DFT results

formula	case	theory	remark	result
free-standing (011)-oriented film of polar orthorhombic HfO2 (Pmn21, 2 cation layers thick)	hkl for a 3.4 × 5.1 × 3.8 Å cell, adsorbate-free, P+ and P− faces assigned as cut	r2SCAN on r2SCAN+rVV10 geometries	not checked against measurements; the film left that phase as it relaxed, and what it became depends on the search	slab energy in excess of the bulk crystal divided by the total area of both surfaces 1.097 J/m²; energy with respect to the bulk monoclinic (P21/c) phase 868.9 meV per cation; vacuum level offset ΔE_vac (positive polar face minus negative polar face) 0.00 eV
a free-standing (111) film of 5 cation layers cut from polar orthorhombic (Pca21) Hf0.5Zr0.5O2	polar axis c, Hf and Zr in alternate planes, 1×2 cell, with 3 × (F⁻ added on the positive face and O replaced by F on the negative face) per 91 Å² cell	r2SCAN+rVV10	not checked against measurements; includes the effect of the field from its faces' net charge	slab excess energy over the bulk crystal and isolated HF and H2O at 0 K, divided by the combined area of both faces 0.855 J/m²; ΔE vs. bulk m-phase (P21/c) and free HF and H2O at 0 K 281.0 meV per cation; ΔE_rxn per surface charge pair for bare slab + HF → modified slab + H2O -3.048 eV